Computed values

Crystal	Symmetry	Method	Result	observed
tetradymite-type Sb2Te2Se	R-3m, rhombohedral	an independent-particle absorption spectrum (r²SCAN+rVV10, shifted to G0W0's gap)	long-wavelength birefringence in the independent-particle approximation 0.547; difference in optical absorption threshold between polarizations 0.06 eV; index of refraction n(λ → ∞) at the independent-particle level 5.36; IPA optical dielectric constant 28.75; maximum theoretical power conversion efficiency (PCE) of a solar absorber layer 100 nm thick 6.1 %; computed absorption onset offset E_onset − Eg 0.36 eV	-
Ti2VO5	C2/c, monoclinic	r²SCAN+U with independent particles and r²SCAN+U's gap, at long wavelengths	long-wavelength birefringence in the independent-particle approximation 0.730; index of refraction n(λ → ∞) at the independent-particle level 3.21	-
ordered Mg0.5Hg0.25Cd0.25S	I-42m, tetragonal	r²SCAN+rVV10 with independent particles and HSE06's gap, at long wavelengths	long-wavelength birefringence in the independent-particle approximation 0.002; index of refraction n(λ → ∞) at the independent-particle level 2.23	-
K2AgIrBr6	P-3m1, trigonal	r²SCAN+rVV10 with independent particles and HSE06's gap, at long wavelengths	long-wavelength birefringence in the independent-particle approximation 0.023; index of refraction n(λ → ∞) at the independent-particle level 1.93	-
BaCuV2O7	Pnma	r²SCAN+U with independent particles and r²SCAN+U's gap, at long wavelengths	long-wavelength birefringence in the independent-particle approximation 0.141; index of refraction n(λ → ∞) at the independent-particle level 2.16	-
RbLaW2O8	C2/m	r²SCAN with independent particles and HSE06's gap, at long wavelengths	long-wavelength birefringence in the independent-particle approximation 0.022; index of refraction n(λ → ∞) at the independent-particle level 2.01	-
KYGeS4	P21	r²SCAN with independent particles and HSE06's gap, at long wavelengths	long-wavelength birefringence in the independent-particle approximation 0.106; index of refraction n(λ → ∞) at the independent-particle level 2.17	-
α-Zn2SiO4	-	r²SCAN with independent particles and HSE06's gap, at long wavelengths	long-wavelength birefringence in the independent-particle approximation 0.019; index of refraction n(λ → ∞) at the independent-particle level 1.67	size of the birefringence 0.03 (willemite, at 589 nm), refractive index 1.691 (willemite, at 589 nm)
MgHgSe2	I-42d	an independent-particle absorption spectrum (r²SCAN, shifted to HSE06's gap)	long-wavelength birefringence in the independent-particle approximation 0.018; difference in optical absorption threshold between polarizations 0.04 eV; index of refraction n(λ → ∞) at the independent-particle level 2.51; IPA optical dielectric constant 6.31; computed absorption onset offset E_onset − Eg 0.05 eV	-
TiV2O4	Fd-3m	r²SCAN+U with independent particles and r²SCAN+U's gap, at long wavelengths	long-wavelength birefringence in the independent-particle approximation 0.020; index of refraction n(λ → ∞) at the independent-particle level 2.67	-
ordered Ga1.75Al0.25O3	P-1, triclinic	r²SCAN with independent particles and HSE06's gap, at long wavelengths	long-wavelength birefringence in the independent-particle approximation 0.022; index of refraction n(λ → ∞) at the independent-particle level 1.84	-
ordered Mg0.5Hg0.25Cd0.25Se	I-42m, tetragonal	r²SCAN+rVV10 with independent particles and HSE06's gap, at long wavelengths	long-wavelength birefringence in the independent-particle approximation 0.007; index of refraction n(λ → ∞) at the independent-particle level 2.39	-
Ca3ZnO4	P4/mmm, tetragonal	an independent-particle absorption spectrum (r²SCAN+rVV10, shifted to HSE06's gap)	long-wavelength birefringence in the independent-particle approximation 0.002; difference in optical absorption threshold between polarizations 0.02 eV; index of refraction n(λ → ∞) at the independent-particle level 1.91; IPA optical dielectric constant 3.66; computed absorption onset offset E_onset − Eg 0.33 eV	-
Cu2BeGeTe4	I-4, tetragonal	r²SCAN with independent particles and HSE06's gap, at long wavelengths	long-wavelength birefringence in the independent-particle approximation 0.029; index of refraction n(λ → ∞) at the independent-particle level 3.37	-
garnet-type Cd3Ga2Ge3O12	-	an independent-particle absorption spectrum (r²SCAN, shifted to HSE06's gap)	long-wavelength birefringence in the independent-particle approximation 0.000; difference in optical absorption threshold between polarizations 0.00 eV; index of refraction n(λ → ∞) at the independent-particle level 1.90; IPA optical dielectric constant 3.63; linear absorption coefficient at a wavelength of 589 nm 0.00 per μm; optical birefringence at λ = 589 nm (provided ħω is below the direct bandgap) 0.000	refractive index 1.96 (at 589 nm)
Ga2Te5	C2/m, monoclinic	r²SCAN with independent particles and HSE06's gap, at long wavelengths	long-wavelength birefringence in the independent-particle approximation 0.924; index of refraction n(λ → ∞) at the independent-particle level 3.73	-